Simulation summary

Ba3Ge4P6 (P2_1/m) by DFT (r2SCAN) -> volume 26 Å³/atom
Ag2BeSnS4 (I-4) by r2SCAN+rVV10 -> energy of formation -0.5 eV/atom
CuDy2Ge4O12 (P-1) by r2SCAN+rVV10 (remark: 4f moments left out; the magnetic order is undecided) -> largest atomic moment 0.71 μB, magnetisation 0.05 T, lead of parallel spins over the best other order 0.0 meV per magnetic atom
In2CdGeN4 (I-42m) by AFQMC on cohesion (against r2SCAN) -> correction by AFQMC to the cohesive energy 0.11 eV per atom
Ga2SiSe (I-42d) by the RPA on a reaction (on r2SCAN's orbitals) -> energy given off on taking up O2 by the RPA 9.31 eV per molecule
VTi2O5 (C2/c) by r2SCAN+U -> bulk modulus 189 GPa
Te (P-3m1) by DFT (r2SCAN) -> density 6.07 g/cm³, cohesive energy 2.18 eV/atom; vs observed: Te (P3121): cohesive energy = 196.6 kJ/mol (standard enthalpy of atomization); Te (hexagonal chains, P3121): density = 6.25 g/cm³ (298 K)
perovskite FeTiO3 (Pnma), u: 7.3, double counting: following, bands: pbesol, kelvin: 600 by PBEsol+DMFT at 600 K with U = 7.3 eV -> magnetic ions' share of the states at the poorer edge of the gap by DMFT, taken as 0 if there is no gap or a wide band sets it 4 %
CoSeS (P2_13), (100) facet by DFT (r2SCAN) -> surface energy 0.5 J/m2
hexagonal zinc telluride (P6_3mc) by HSE06+D3 -> net moment 0.0 μB/atom
CrNa4O5 (P1) by r2SCAN+U -> bulk modulus 28 GPa
ZrSe5 (Cmcm) by r2SCAN+rVV10 -> bulk modulus 30 GPa
VMgO3 (Cmcm), double counting: following, bands: r2scan, kelvin: 600 by r2SCAN+DMFT at 600 K with no U on the anions, paramagnetic -> paramagnet's gap by DMFT 1.6 eV, paramagnet's largest lasting local moment along one axis by DMFT 1.00 μB, largest instantaneous local moment along one axis by DMFT 1.64 μB
Ta5TiC3 (C2/m) by DFT (r2SCAN) -> net moment 0.0 μB/atom
TaB (Cmcm) by DFT (r2SCAN) -> energy of formation -0.9 eV/atom
PdSn (Pm-3m) by DFT (r2SCAN) -> energy of formation -0.3 eV/atom